Simulation summary

compound  case  theory  remark  ¹⁷O quadrupolar coupling constant C_Q [MHz]
a-InGaZnO₄ (cooling rate 3 K/ps)  O atom (bonded to 1 In, 1 Ga and 1 Zn; 2.91 Å from the defect) at interstitial H (charge -1; as H on metal; nearest metals Zn at 1.7 Å, In at 2.0 Å, Ga at 2.4 Å, Zn at 3.0 Å and Ga at 3.1 Å)  LAK on r²SCAN geometries  such values missed their lab check; a learned potential made the glass; usually not the lowest form at this charge  4.97